DFT-r2SCAN gives cleavage along a (111) plane doped with Sn at Ge sites in Ge (Fd3̄m) (Γ_Sn = 1.79 nm⁻² (1 per 4 primitive 2D cells), cell charge q = 0, cleavage between atomic planes spaced by 2.46 Å, pre-cleavage state with Sn in the host) a net Bader charge of tin of 0.33 e and a d_min(Sn-Ge) of 2.569 Å.